Simulation summary

formula  symmetry  functional  remark  PtBi2–PtSb2 mixing energy (Pa-3 endmembers as reference) [meV per atom]
Pt4Bi7Sb  #146  SCAN  doubtful: it includes the strain energy of another functional's geometry  5.201